Calculated properties

HF-mediated Sn–O bond scission in the SnO2 model cluster Sn(OH)3-OSn(OH)3 in water, 1 further explicit water, etchant at 1 mol/L, a path on which the metal first binds the new group by ωB97M-V/SMD//B3LYP-D4 (remark: this method missed its lab check; the metal has fewer neighbors than in many solids, so may react far more easily than its film; the metal may hold too few waters; ωB97M-V's barriers on metals are below measured ones; forms with a further bridge, which can be much lower, were left out) => gas-phase electronic term ΔE‡_gas of the Gibbs energy of activation at 25 °C 64.9 kJ mol⁻¹, continuum solvation contribution to the Gibbs energy of activation at 25 °C -14.1 kJ mol⁻¹, ZPE contribution to ΔG‡ at 25 °C 1.5 kJ mol⁻¹, thermal enthalpy contribution to the Gibbs free energy of activation at 25 °C -2.5 kJ mol⁻¹, ΔG‡ − ΔH‡ at 25 °C (entropic term, −TΔS‡) 4.4 kJ mol⁻¹